crystal; space group; system; method; CBM depth below vacuum [eV]
SrTeO3·H2O; P2_1/c; (110) face, Te termination above H, from the bulk band edges; r2SCAN+rVV10; 1.92
HfZnN2; I4_1/amd; (101) face, ZnN termination above HfN, from the bulk band edges; DFT-r2SCAN; 3.29
Sn5O10P2; P-1; (110) face, O termination above Sn, from the bulk band edges; DFT-HSE06; 2.42
Ca(OH)Cl; P63mc; (11-20) surface, ending in Ca(OH)Cl over Ca(OH)Cl, from the bulk band edges; DFT-r2SCAN; 0.76
BaGe2S5; Fd-3m; (100) face, S termination above 2 S (out of Ge2S2), half a layer of Ba, 2 Ge (out of Ge2S2) and 4 S, from the bulk band edges; DFT-HSE06; 4.10
CuCa5O6; C2/m; (10-1) face, O termination above Ca5CuO4, from the bulk band edges; DFT-r2SCAN; 2.69
PbCrO4B; Pnma; (101) face, O termination above B, Pb, 2 O, Pb and O, from the bulk band edges; r2SCAN+U; 3.39
InNaS2; R-3m; (01-12) face, S termination above NaIn, from the bulk band edges; DFT-HSE06; 4.41